Simulation summary

[r2SCAN+rVV10] Sb5Sn3Ti in #12 (remark: the magnetic order is undecided): highest magnetic moment on any atom = 0.48 μB, Js = 0.00 T, absolute DOS spin polarization at EF = 0.00 %, energy advantage of parallel spin alignment over the best alternative arrangement = -8 meV per magnetic atom
[r2SCAN+rVV10] As3Mn7 in #129: highest magnetic moment on any atom = 3.96 μB, Js = 0.24 T, absolute DOS spin polarization at EF = 57 %, energy advantage of parallel spin alignment over the best alternative arrangement = -138 meV per magnetic atom